[r2SCAN] NiCo2Fe (P4/mmm, No. 123): width of hyperbolic range = 0.00 eV, mean interband ε2 from 800 to 2500 nm = 22
[r2SCAN] Zn2MgLa8 (C2/m, No. 12): width of hyperbolic range = 0.00 eV, mean interband ε2 from 800 to 2500 nm = 55
[r2SCAN] Ga4CuY (Cmcm, No. 63): width of hyperbolic range = 0.00 eV, mean interband ε2 from 800 to 2500 nm = 62
[r2SCAN] CaRh2Ge2 (P4/nmm): width of hyperbolic range = 0.00 eV, mean interband ε2 from 800 to 2500 nm = 44
[r2SCAN] Ca2NiAl3 (R-3m): width of hyperbolic range = 0.00 eV, mean interband ε2 from 800 to 2500 nm = 32
[r2SCAN] BiGa2Mg5 (I4/mcm, No. 140): width of hyperbolic range = 0.00 eV, mean interband ε2 from 800 to 2500 nm = 39
[r2SCAN] Ni3AlGe (P-1): width of hyperbolic range = 0.00 eV, mean interband ε2 from 800 to 2500 nm = 42
[r2SCAN] InCo2U2 (P4/mbm, No. 127): width of hyperbolic range = 0.00 eV, mean interband ε2 from 800 to 2500 nm = 46
[r2SCAN] In2Au6Ca (C2/m, No. 12): width of hyperbolic range = 0.00 eV, mean interband ε2 from 800 to 2500 nm = 53
[r2SCAN] Ti2CBi (P6_3/mmc, No. 194): width of hyperbolic range = 0.00 eV, mean interband ε2 from 800 to 2500 nm = 31
[r2SCAN] AlGaPt2La (P4/nmm, No. 129): width of hyperbolic range = 0.00 eV, mean interband ε2 from 800 to 2500 nm = 41
[r2SCAN] SnZn4Ca5 (P4/mmm, No. 123): width of hyperbolic range = 0.00 eV, mean interband ε2 from 800 to 2500 nm = 19
[r2SCAN] PtIr3Y2Ge4 (P-4m2, No. 115): width of hyperbolic range = 0.00 eV, mean interband ε2 from 800 to 2500 nm = 38
[r2SCAN] ScNiC (P42/mmc): width of hyperbolic range = 0.15 eV, mean interband ε2 from 800 to 2500 nm = 20
[r2SCAN] Rh3Zr2Ca (P4/mmm, No. 123): width of hyperbolic range = 0.00 eV, mean interband ε2 from 800 to 2500 nm = 35
[r²SCAN+rVV10] Bi2AuY (P4/nmm, No. 129): width of hyperbolic range = 0.00 eV, mean interband ε2 from 800 to 2500 nm = 40